Compound & Symmetry & Case & expt. & Method & Remark & Result \\
\hline
WO3 (tungsten(VI) oxide) & Pbcm, no. 57 & - & WO3 (monoclinic, P21/c): band gap 2.8 eV & GGA-PBEsol & doubtful: two programs disagree under PBEsol & computed Eg 1.19 eV \\
Au3Ag & P-6m2, no. 187 & - & - & r²SCAN & - & phonon resistivity ρph perpendicular to c at T = 300 K 2.921 micro-ohm cm; e-ph resistivity at 300 K (I ∥ c) 4.960 micro-ohm cm; e-ph coupling constant 0.226; electronic MFP λe (T = 300 K) 27.35 nm \\
zinc blende aluminum arsenide & - & +1% (111) biaxial strain & unstrained AlAs (zincblende, F-43m): static permittivity 10.1 (298 K) & GGA-PBEsol & - & static εr 11.7 \\
L12 TiIr3 & Pm-3m & at 10 GPa & - & r²SCAN & without LO-TO splitting & top zone-centre optical mode 229 cm-1 \\